Formula	Space group	Functional	ΔE$_f$ [eV atom⁻¹]
Na$_6$Ca$_3$U$_2$O$_{12}$	C2, no. 5	r²SCAN	-2.78
CuCd(AsO$_4$)(OH)	Pnma, no. 62	r²SCAN	-1.23